Rb3NiO2 (P42/mnm) by r²SCAN+rVV10 → elastic modulus c11 63.1 GPa, elastic modulus c12 37.6 GPa, elastic modulus c13 20.2 GPa, elastic modulus c33 35.9 GPa, elastic modulus c44 7.8 GPa, elastic modulus c66 27.3 GPa
Ga4 La3 Sn2 (C2/m) by r2SCAN meta-GGA → elastic modulus c44 38.4 GPa, elastic modulus c55 35.2 GPa, elastic modulus c66 71.2 GPa, elastic modulus c15 -8.6 GPa, elastic modulus c25 -1.1 GPa, elastic modulus c35 -18.4 GPa
Sc6As3PS2 (C2/m) by r2SCAN meta-GGA → elastic modulus c46 -8.7 GPa
ZnBe2Se3 (Cc) by r2SCAN meta-GGA → elastic modulus c46 -12.5 GPa